Simulation summary

r2SCAN+rVV10 gives ClF₃ on a chlorinated rutile TiO₂(110) slab with 2.6 terminal and 2.6 bridging Cl per square nanometre (undissociated, 0.87 molecules/nm²) (remark: at best metastable, as a reacted form is lower in r2SCAN+rVV10) a surface deformation energy of 0.53 eV, an E_def(adsorbate) of 0.58 eV, an interaction energy of the strained adsorbate and surface in the distortion/interaction analysis of -2.26 eV, a nonlocal dispersion contribution to the adsorption energy of -0.28 eV, a zero-point energy change upon adsorption (ΔZPE) of 0.02 eV and a highest harmonic ν̃ of the adsorbate of 695 1/cm. r2SCAN+rVV10//rev-vdW-DF2 gives the reaction CFO* → CO* + F* on Ru(0001) (remark: not checked against measurements) a reaction energy at infinite separation of the adsorbed species of -1.15 eV. r2SCAN with HSE06 band edges predicts that Hg on the Ga site in wurtzite GaN (P6₃mc) (remark: this method missed its lab check on levels) has a ZPL energy for electron capture by the 0 charge state of 2.28 eV, a reorganisation energy λ for electron capture by a centre of charge 0 of 0.32 eV, an average vibrational quantum for electron capture by a centre of charge 0 of 60 meV, a lower bound to the Huang-Rhys S factor for electron capture at a centre in charge state 0 of 5.3, a classical energy barrier to non-radiative electron capture by the defect in charge state 0 of 3.05 eV and an emission FWHM at 300 K for electron capture in charge state 0 of 0.36 eV. DFT-r2SCAN predicts that a Zn atom (bonded to 4 O; 2.73 Å from the defect) at an O vacancy (charge 0; the missing O was bonded to 3 In and 1 Zn; nearest metals In at 2.0 Å, In at 2.0 Å, In at 2.7 Å, Zn at 2.7 Å and Zn at 2.9 Å) in amorphous oxide of In and Zn in the atomic ratio 1:3 (remark: such values missed their lab check; a learned potential made the glass; it may ionize in a larger cell; the sign means little, as η is near 1) has a nuclear quadrupole coupling constant C_Q of ⁶⁷Zn of -24.1 MHz and a quadrupolar asymmetry parameter ηQ of 0.98. ωB97M-V without VV10//ωB97X-D3(BJ) gives gaseous SbO(OH)2 (name: dihydroxooxoantimony) (remark: not checked against measurements) an isotropic static electronic polarizability of 7.78 Å^3. RPBE//rev-vdW-DF2 gives the dissociation of adsorbed PF into adsorbed F and P on Si-terminated tetragonal MoSi₂(112) an activation barrier relative to the adsorbed reactant of 0.44 eV. transition-state theory on r2SCAN+rVV10 predicts that (cyclopentadienyl)tris(dimethylamido)hafnium adsorbed on a full inhibitor layer of butanoic acid (bound by nPrCOOH → C4H7O* + O* + ½ H2; 4.0 per nm²) on clean W(110) surface (supercell area of 1.48 nm²) (remark: not checked against measurements; with estimated vibrations) has an Ea(molecular desorption, 250 °C) in the Arrhenius rate law of 0.93 eV, a log10 of the prefactor of molecular desorption in s⁻¹ at 250 °C of 19.1, a 150 °C rate constant for desorption as the intact molecule, as log10(k/s⁻¹) of 8.1, a 250 °C rate constant for desorption as the intact molecule, as log10(k/s⁻¹) of 10.2 and a 350 °C rate constant for desorption as the intact molecule, as log10(k/s⁻¹) of 11.6. r2SCAN on r2SCAN+rVV10 geometries predicts that one He atom in Si₄O₅N₂ in non-crystalline form (at the migration bottleneck of one glass model, inside a ring with 7 Si, 1 N and 6 O members, centred 1.94 Å from the nearest atom before gas insertion, tightest contact 2.20 Å from guest He to host O) (remark: not checked against measurements; a learned potential made the glass) has an activation energy of permeability (peak of the lowest-barrier path across the glass, gas-phase reference) of 0.65 eV and a percolation barrier for diffusion through the glass, measured from the deepest site of 0.64 eV. transition-state theory on HSE06-D3(BJ)//r2SCAN+rVV10 gives HfCl4 adsorbed on a full inhibitor layer of (dimethylamino)trimethylsilane (bound by SiMe3(NMe2) + H* → SiC3H9* + C2H7N; 3.0 per nm²), less one molecule per cell, on hydroxylated ZrO₂(-111) in the monoclinic phase, with 4.5 bridging OH/nm² (supercell area of 1.33 nm²) (remark: not checked against measurements; with estimated vibrations) an Ea(molecular desorption, 250 °C) in the Arrhenius rate law of 2.45 eV, a 150 °C rate constant for desorption as the intact molecule, as log10(k/s⁻¹) of -11.9, a 250 °C rate constant for desorption as the intact molecule, as log10(k/s⁻¹) of -6.3 and a 350 °C rate constant for desorption as the intact molecule, as log10(k/s⁻¹) of -2.5. ωB97M-V//ωB97X-D3(BJ) predicts that the gas-phase dissociation InMe3(thf)⁻ (in loosely held pieces) → InMe2(thf)⁻ (as loosely held pieces) + CH3 (thf: tetrahydrofuran) (remark: not checked against measurements; the ion is at best metastable; a dipole-bound anion wouldn't show in this basis) has a 0 K dissociation energy of 1.72 eV. HSE06 on r2SCAN+rVV10 geometries gives layered hexagonal (held flat) Al0.67Sc0.33N with B on 8.33% of the cation sites (clamped to the wurtzite phase's (0001) plane at +3% biaxial strain, one quasi-random Al28Sc16B4N48 cell) (remark: not checked against measurements) a ΔEv (Ev minus that of the wurtzite film, anion-referenced) of 0.52 eV and an energy of the lowest unoccupied state measured from the wurtzite film's, with the anions as the common reference of 0.04 eV. DFT-r2SCAN predicts that an In atom (bonded to 5 O; 3.79 Å from the defect) at interstitial H (charge -1; as a hydroxyl; nearest metals Ga at 2.4 Å, In at 2.7 Å, In at 2.7 Å, In at 2.8 Å and In at 2.8 Å) in amorphous In-Ga-Zn-O (In:Ga:Zn = 2:1:1) (remark: such values missed their lab check, which had only other elements; a learned potential made the glass; metals trap two of the electrons, and in HSE06 such forms are almost never as stable as charge +1) has an indium-115 quadrupolar coupling C_Q of 251 MHz and a quadrupolar asymmetry parameter ηQ of 0.34.